- orthorhombic MgMnO₃ (space group Cmcm): r2SCAN+U theoretical energy band gap 1.75 eV
- hexagonal Mo₃Re₃Tc₂Zr₄ (space group P6̄m2): PBEsol theoretical energy band gap 0.00 eV
- hexagonal BeO₄Ta₂ (space group P6₃/mmc): HSE06 theoretical energy band gap 2.63 eV
- CaHfO3 (space group Cmcm): r2SCAN theoretical energy band gap 3.63 eV
- cubic MgSe₈Zn₇ (space group F4̄3m): HSE06 theoretical energy band gap 2.42 eV
- KNaTa2Si4O14 (space group Pc): r2SCAN theoretical energy band gap 4.54 eV
- monoclinic aluminum vanadate (space group C2/m): r2SCAN theoretical energy band gap 2.72 eV
- rhombohedral CsO₃Pa (space group R3̄): HSE06 theoretical energy band gap 5.54 eV
- orthorhombic GeLi₂Se₃ (space group Cmc2₁): HSE06 theoretical energy band gap 2.57 eV
- monoclinic KRbTe₃Zr (space group C2/m): HSE06 theoretical energy band gap 1.77 eV
- quaternary Heusler AlCoFeTi: HSE06 theoretical energy band gap 1.45 eV
- Rb2BaSnTe4 (space group P21/c): HSE06 theoretical energy band gap 1.99 eV